First-principles data

| crystal | space group | case | method | remark | cell spin magnetic moment [Bohr magnetons] | maximum atom-resolved spin moment [Bohr magnetons] |
|---|---|---|---|---|---|---|
| Cs2RbGaF6 | Fm-3m, cubic | substitutional selenium impurity at the fluorine site (Se_F), 1 in every 18 substituted | r2SCAN | - | 1 | 0.614 |
| Cd10SSe5Te4 | P1, triclinic | substitutional arsenic impurity at the tellurium site (As_Te) (site 1 of 4), 1 in every 8 substituted | PBEsol | doubtful: the moment doesn't fit the electron count, so bands are partly filled on this k-mesh | 0.554 | 0.133 |
| 4H-silicon carbide | - | substitutional zinc impurity at the silicon site (Zn_Si) (site 2 of 2), 1 in every 16 substituted | PBEsol | doubtful | 0.183 | 0.021 |
| Bi3SbS3Te3 | Cm, monoclinic | substitutional phosphorus impurity at the sulfur site (P_S) (next to 3 Bi), 1 in every 9 substituted | LDA | doubtful | 0.000 | 0.000 |
| BaSiP2O8 | C2/m, monoclinic | substitutional molybdenum impurity at the silicon site (Mo_Si), 1 in every 4 substituted | PBEsol | - | 2 | 1.141 |
| KHS (potassium hydrogen sulfide) | Cmcm, orthorhombic | substitutional phosphorus impurity at the sulfur site (P_S), 1 in every 8 substituted | PBEsol | - | 1 | 0.285 |
| Ga7P2As2Sb3 | Cm, monoclinic | neutral gallium monovacancy (V_Ga) (site 6 of 7), supercell size: 42 atoms | HSE06 | doubtful | 0.500 | 0.065 |
| CaSeO3 (calcium selenite) | P21/c, monoclinic | substitutional indium impurity at the selenium site (In_Se), 1 in every 8 substituted | r2SCAN+D4 | - | 1 | 0.376 |